formula & space group & case & functional & remark & result \\
\hline
Ag2 Ba1 P2 Sr1 & No. 164 & - & hybrid DFT (HSE06) & doubtful: it includes the strain energy of another functional's geometry & E_form -0.84 eV atom⁻¹ \\
ordered ZnS0.5Se0.5 & No. 8 & -0.5% uniaxial strain along [100] & DFT (r2SCAN) & - & longest S bond length in the first coordination shell 2.361 Å; mean ε_trans 0.147 % \\
Al2 As7 Ga5 In1 Sb1 & No. 6 & -1% uniaxial strain along [001] & MACE-MPA-0 (machine-learned potential) & - & energy difference ΔE with respect to the unstrained lattice 0.739 meV/atom; stress along the uniaxial loading direction (positive for tension) -0.948 GPa \\
PbSnTe2 & Pmmm & - & hybrid DFT (HSE06) & - & volume 33.3 Å^3/atom \\
Cu6 Sb1 Sn1 & No. 187 & - & GAM & - & density of states within about 0.2 eV of the Fermi energy 0.231 states/eV per atom \\
Mg2 Pb1 Te4 Zn1 & No. 25 & - & DFT (r2SCAN) & - & calculated bandgap 1.26 eV \\
Al2 Co2 Cu3 Nb1 & No. 156 & - & SevenNet-0 (machine-learned potential) & without LO-TO splitting & highest optical phonon frequency at Γ 365 1/cm \\
Cr1 F6 Pt1 & No. 2 & spins alternating (100) planes & hybrid DFT (HSE06) & - & net magnetization 0.12 μ_B/atom \\
Cl6 Cs1 In2 La1 & No. 146 & - & TASK & - & harmonic average of the effective mass of holes over crystal directions 1.355 m₀ \\
Ba2ScTaO6 & P4/mmm & -1.5% uniaxial strain along [001] & PET-OMat-S (machine-learned potential) & - & energy difference ΔE with respect to the unstrained lattice 2.032 meV/atom; stress along the uniaxial loading direction (positive for tension) -3.080 GPa \\
As1 Cd1 Ge2 Hg1 P3 & No. 1 & - & DFT (r2SCAN) & - & E_form -0.08 eV atom⁻¹ \\
La2NiPtO6 & P21/c & spins ferromagnetic & BEEF-vdW & - & largest local magnetic moment (spin contribution) 1.460 Bohr magnetons \\